First-principles data

monoclinic K₂SnCl₄F₂ (C2/m, no. 12) by r2SCAN+rVV10 shifted to the HSE06 gap -> refractive index at long wavelengths 1.64, electronic permittivity 2.68, refractive index at 589 nm 1.66, birefringence at long wavelengths 0.084, birefringence at 589 nm 0.092, Abbe number 46
defect chalcopyrite zinc gallium telluride by r2SCAN shifted to the HSE06 gap+SOC -> refractive index at long wavelengths 2.99, electronic permittivity 8.91, refractive index at 589 nm 3.56, birefringence at long wavelengths 0.001, birefringence at 589 nm 0.037, onset of direct absorption at 1 per μm 1.91 eV
monoclinic ZrAsO₄ (Cm, no. 8) by r2SCAN shifted to the HSE06 gap -> refractive index at long wavelengths 1.88, electronic permittivity 3.52, refractive index at 589 nm 1.91, birefringence at long wavelengths 0.145, birefringence at 589 nm 0.159, Abbe number 35
triclinic KMnBr₅ (P1̄, no. 2) by r2SCAN+U+rVV10 shifted to the HSE06 gap -> refractive index at long wavelengths 2.31, electronic permittivity 5.33, refractive index at 589 nm 2.57, birefringence at long wavelengths 0.275, birefringence at 589 nm 0.560, onset of direct absorption at 1 per μm 1.45 eV